With r2SCAN, we obtain for Au2Hf3Zr4N6 [R-3m] a density of 11.33 g/cm³, an energy above competing phases of 105 meV/atom, a cohesive energy of 6.76 eV/atom and a states at Fermi level of 0.38 per eV per atom.
With G0W0 from r2SCAN (with r2SCAN's spin-orbit coupling added), we obtain for LiAlTe2 [I-42d] a computed least direct gap by G0W0 with spin-orbit coupling of 3.53 eV and a computed excess of the least direct gap over the band gap by G0W0 with spin-orbit coupling of 0.00 eV.
With the study of adsorption in HSE06 (starting from r2SCAN's structures), we obtain for the (010) face of AuCuSrO4 [No. 15] (slab: large) an adsorption energy of OH by HSE06 of 0.73 eV.
With r2SCAN, we obtain for He_i in M'-TaYO4 a binding energy of one added He atom of -1.03 eV, a volume that one added He atom takes up of 2.6 Å³ and a change of the cell's net moment with one He atom added of 0.00 μB.
Calculations on W8Hg3S16 [No. 164] with HSE06 yield a computed band gap of 1.62 eV.
With r2SCAN, we obtain for the (01-18) face of γ-Ca3P2O8 a surface energy of 0.87 J/m².
Calculations on AgCuPd2 [No. 123] with r2SCAN+rVV10 yield a volume of 14.4 Å³ per atom.
With r2SCAN, we obtain for Ta2ZnO4 [No. 194] a density of 9.72 g/cm³, an energy above competing phases of 251 meV/atom and a cohesive energy of 6.36 eV/atom.
Calculations on Nb5As2Se2 [No. 12] with r2SCAN yield a computed band gap of 0.00 eV.
With HSE06, we obtain for half-Heusler RhHfAs a computed least direct gap of 1.03 eV and a computed band gap with spin-orbit coupling of 1.02 eV.
Calculations on Zn2SiSe4 [No. 121] with HSE06 yield a computed least direct gap of 3.20 eV, a density of 4.62 g/cm³ and an energy above competing phases of 22 meV/atom.
Calculations on AlCdAsS [No. 31] with r2SCAN yield a shear modulus of 29 GPa and a Young's modulus of 75 GPa.
With r2SCAN, we obtain for TlMo4B4 [No. 71] a density of 9.61 g/cm³, an energy above competing phases of 104 meV/atom, a cohesive energy of 5.85 eV/atom and a states at Fermi level of 0.37 per eV per atom.
With r2SCAN, we obtain for the (112) surface of Zr3TaN2 [Cmcm] a work function of 3.19 eV.
Calculations on the (114) face of Zn2Hg5TiMg8 [No. 25] with r2SCAN (remark: on the second side of (114), next to Ti) yield a barrier to splitting adsorbed H2 in r2SCAN of 0.32 eV and a transition-state energy for splitting H2 in r2SCAN of -0.05 eV.
Calculations on BeTe [No. 58] with r2SCAN+rVV10 yield a volume of 23.5 Å³ per atom.
With r2SCAN, we obtain for the (110) face of Ruddlesden-Popper PbBa2O4 [No. 139] a surface energy of 0.76 J/m².
Calculations on NbGeAs [No. 129] with r2SCAN+rVV10 yield a net moment of 0.00 μB per atom.
Calculations on Sn9Ag8ReMg6Sc3 [No. 44] with r2SCAN yield a net moment of 0.00 μB per atom.
Calculations on NaGa3Te5 [P213] with r2SCAN+rVV10 yield a density of 5.35 g/cm³, an energy above competing phases of 35 meV/atom and a cohesive energy of 3.05 eV/atom.
With HSE06, we obtain for Ga2Os3Sb5 [No. 217] a computed least direct gap of 1.44 eV and a computed band gap with spin-orbit coupling of 0.60 eV.
Calculations on CuPdVO6 [P42nm] with r2SCAN yield a density of 5.87 g/cm³, an energy above competing phases of 105 meV/atom and a cohesive energy of 4.50 eV/atom.
With r2SCAN, we obtain for In8ZrRuB10O30 [No. 2] a computed band gap of 0.74 eV.
With HSE06, we obtain for InZn2AgS4 [No. 7] a computed band gap of 2.21 eV. Experimentally, Ag0.5In0.5ZnS2 (alloy) has an optical gap of 1.95 eV (solid solution of ZnS and AgInS2).